Computed values

At the harmonic transition-state theory on r2SCAN+rVV10//rev-vdW-DF2 level, the reaction Mo((CH3)3CN)2(N(CH3)2)2* → Mo(CH3C(CH2)(CH3)N)((CH3)3CN)(N(CH3)2)2* + H* on Mo(110) precovered with 9.1 O per nm² (1.75 nm² cell) (remark: the same calculation in rev-vdW-DF2 missed its lab check on clean surfaces' barriers; may be too fast, as any rise to the separated fragments isn't counted) shows a common logarithm of the reaction probability per surface collision from the gas phase at 300 °C, layer blocking not included of 0.0. According to harmonic transition-state theory on optB88-vdW//rev-vdW-DF2, the reaction Ru(cymene)(chd)* → Ru(cyclo[C(C(CH3)2)CHCHC(CH3)CHCH])(chd)* + H* on Ru(0001) precovered with 10.1 H per nm² (1.59 nm² cell, chd: 1,3-cyclohexadiene, cymene: p-cymene) (remark: the same calculation in rev-vdW-DF2 missed its lab check on clean surfaces' barriers; the search may have missed a lower arrangement of the layer; any barrier to entering the layer is left out; may be too fast, as any rise to the separated fragments isn't counted) has a common logarithm of the reaction probability per surface collision from the gas phase at 300 °C, layer blocking not included of 0.0.